DFT results

amorphous InGaZnO4 with a low mass density of 5.53 g cm⁻³, In atom (bonded to 5 O; 3.67 Å from the defect) at an O vacancy (charge 0; the missing O was bonded to 2 In and 1 Ga; nearest metals Ga at 1.2 Å, In at 1.8 Å, In at 2.6 Å, Ga at 3.3 Å and Zn at 3.6 Å) | HSE06 on r2SCAN geometries (remark: such values missed their lab check, which had only other elements; a learned potential made the glass) | quadrupole coupling C_Q of ¹¹⁵In: -285 MHz
amorphous mixed oxide of indium, gallium and zinc in the atomic proportions 3:1:2, In atom (bonded to 6 O; 3.27 Å from the defect) at interstitial H (charge -1; as H on metal; nearest metals Zn at 1.7 Å, In at 1.9 Å, Ga at 2.4 Å, Zn at 3.2 Å and In at 3.3 Å) | LAK on r2SCAN geometries (remark: such values missed their lab check, which had only other elements; a learned potential made the glass; usually not the lowest form at this charge) | quadrupole coupling C_Q of ¹¹⁵In: -284 MHz
In2O3 in the amorphous state, In atom (bonded to 5 O at 2.02 to 2.21 Å), non-defective cell, melt-quench realization 1 | LAK on r2SCAN geometries (remark: such values missed their lab check, which had only other elements; a learned potential made the glass) | quadrupole coupling C_Q of ¹¹⁵In: 199 MHz
amorphous mixed oxide of indium, gallium and zinc in the atomic proportions 2:2:1, In atom (bonded to 6 O; 3.36 Å from the defect) at interstitial H (charge -1; as H on metal; nearest metals Ga at 1.6 Å, In at 2.5 Å, Zn at 3.3 Å, Zn at 3.3 Å and In at 3.3 Å) | r2SCAN meta-GGA (remark: such values missed their lab check, which had only other elements; a learned potential made the glass; usually not the lowest form at this charge; the sign means little, as η is near 1) | quadrupole coupling C_Q of ¹¹⁵In: -264 MHz | field-gradient asymmetry η: 0.97
amorphous In-Ga oxide (In:Ga = 1:1), In atom (bonded to 5 O at 2.07 to 2.27 Å), defect-free, quenched sample 3 | r2SCAN with semicore states (remark: such values missed their lab check, which had only other elements; a learned potential made the glass) | quadrupole coupling C_Q of ¹¹⁵In: -161 MHz
amorphous mixed oxide of indium, gallium and zinc in the atomic proportions 10:1:1, In atom (bonded to 6 O; 3.76 Å from the defect) at interstitial H (charge -1; as H on metal; nearest metals In at 1.9 Å, In at 2.2 Å, In at 2.5 Å, In at 3.4 Å and In at 3.6 Å) | HSE06 on r2SCAN geometries (remark: such values missed their lab check, which had only other elements; a learned potential made the glass; usually not the lowest form at this charge; includes a lasting rearrangement of the glass) | quadrupole coupling C_Q of ¹¹⁵In: -152 MHz
amorphous mixed oxide of indium, gallium and zinc in the atomic proportions 2:1:1, In atom (bonded to 5 O; 2.70 Å from the defect) at an O vacancy (charge +2; the missing O was bonded to 2 In and 2 Zn; nearest metals Zn at 1.8 Å, Zn at 2.1 Å, In at 2.3 Å, In at 2.7 Å and Ga at 3.3 Å) | LAK on r2SCAN geometries (remark: such values missed their lab check, which had only other elements; a learned potential made the glass; includes a lasting rearrangement of the glass) | quadrupole coupling C_Q of ¹¹⁵In: -192 MHz